Computed values

Formula, Space group, System, Theory, Half the trace of the surface stress tensor (tensile positive) [N/m]
BaCaAg, P21/c, "(100) surface, ending in Ba over Ag", DFT-r2SCAN, 0.5
Pd5Se, C2/m, "(001) surface, ending in half a plane of Se over Pd", DFT-r2SCAN, 2.5